Calculated properties

Task: estimate the G0W0@ωB97X-D3(BJ)//ωB97X-D3(BJ) result for gaseous Mo(CO)2(PH3) (name: dicarbonyl(phosphine)molybdenum) (remark: not checked against measurements).
Answer: E$_{B}$ of occupied level 13 (numbered from the HOMO, degenerate levels grouped) 32.6 eV